| crystal | symmetry | case | functional | result |
|---|---|---|---|---|
| Bi2AlS4I | #12 | +2% equibiaxial strain in (001) | PBEsol | median optical transition energy 3.719 eV; strain-induced change in total energy 4.899 meV atom⁻¹; mean biaxial stress (tension positive) 1.562 GPa |
| Ti3SnC (titanium tin carbide) | #221 | - | LDA | formation energy per atom -0.67 eV per atom |